DFT results

formula & system & functional & ²⁷Al quadrupolar coupling constant [MHz] & asymmetry parameter of the electric-field-gradient (EFG) tensor & Voronoi spin population of the atom [electrons] & PAW-sphere s spin population of the atom [electrons] & p-orbital spin population in the atom's PAW sphere [electrons] & atomic d spin population ρ$_{d}$ (PAW sphere) [electrons] \\
\hline
w-AlN & complex formed by Al-site Ca and Al-site Be (Ca$_\text{Al}$–Be$_\text{Al}$), charge -1, spin 1/2, about C1 symmetry, nucleus: Al with 4 N at 1.85 to 1.92 Å, 1.92 Å from the atom with the most spin & HSE06 & 5.84 & 0.72 & 0.002 & -0.003 & -0.005 & 0.004 \\